Calculated properties

| Crystal | System | Theory | Remark | log₁₀ of the uptake selectivity ratio, TiN(100) over SiO2, at 150 °C | log₁₀ of the uptake selectivity ratio, TiN(100) over SiO2, at 250 °C | log₁₀ of the uptake selectivity ratio, TiN(100) over SiO2, at 350 °C |
|---|---|---|---|---|---|---|
| bare TiN(100) versus amorphous SiO2 with 4.1 OH per nm² | initial uptake of dicarbonyl(methylcyclopentadienyl)(nitrosyl)molybdenum with no inhibitor, precursor at 10 Pa | transition-state theory on r2SCAN+rVV10 (no better than guessing on published processes) | this method missed its lab check on sticking probabilities; first steps on ideal surfaces, not a film's selectivity; one patch of a glass that a learned potential made; the slab has a lower form; this approach missed its lab check on selectivity; uptake on TiN(100) may be too high | 13.4 | 11.8 | 10.7 |